Calculated properties

Crystal  Case  Functional  Remark  log10 of the pseudo-first-order rate constant (s⁻¹) for reaction of a free site with the gas at 1 Torr and 100 °C  log10 of the pseudo-first-order rate constant (s⁻¹) for reaction of a free site with the gas at 1 Torr and 200 °C  log10 of the pseudo-first-order rate constant (s⁻¹) for reaction of a free site with the gas at 1 Torr and 300 °C  log10 of the pseudo-first-order rate constant (s⁻¹) for reaction of a free site with the gas at 1 Torr and 400 °C  log10 of the first-order rate constant in s⁻¹ for barrier crossing from the adsorbed state at 100 °C  log10 of the first-order rate constant in s⁻¹ for barrier crossing from the adsorbed state at 200 °C
α-cristobalite SiO2(101) with 4.9 single silanols per nm²  reaction O-SiMe2Cl* + NH3 → O-SiMe2(NH2)* + HCl (co-reactant's ligand exchange; following O-H* + SiMe2Cl2 → O-SiMe2Cl* + HCl; the grafted Si is bonded to one O of the surface), 1.63 nm² cell  transition-state theory on rev-vdW-DF2//r2SCAN+rVV10  r2SCAN+rVV10 missed its lab check on barriers; a higher saddle may lie on the way; the products lie above the transition state  -2.2  -1.5  -1.1  -0.7  0.3  2.6